PBEsol on HSE06 geometries predicts that a substitutional La impurity at the Zr site in monoclinic ZrO2 (charge 0, spin 1/2, about C1 symmetry, nucleus: Zr with 7 O at 2.04 to 2.26 Å, 3.18 Å from the atom with the most spin) (remark: a lower, rearranged state exists) has a quadrupole coupling eQVzz/h of ⁹¹Zr of -21.1 MHz and a net spin on the atom (in its Voronoi cell) of -0.003 electrons.